Computed values

C<sub>11</sub>H<sub>12</sub>O<sub>5</sub>N<sub>2</sub> (P1, triclinic) | r2SCAN+rVV10 | density of states effective mass for electrons 15 m₀ | effective density of states for electrons at T = 300 K 1.5e+21 cm^-3 | energy distance from the lowest conduction band to the next 1.59 eV | effective mass (holes) 9.8 m₀ | density of states effective mass of holes 8.4 m₀ | VB effective density of states at 300 K 6.1e+20 cm^-3
BaZnMnF6 (P312) | r2SCAN+U | density of states effective mass for electrons 0.34 m₀ | effective density of states for electrons at T = 300 K 4.9e+18 cm^-3 | splitting between the lowest CB and the next like-spin CB 2.64 eV | exchange splitting between the conduction band minima of the two spin channels 0.28 eV | effective mass (holes) 34 m₀ | density of states effective mass of holes 16 m₀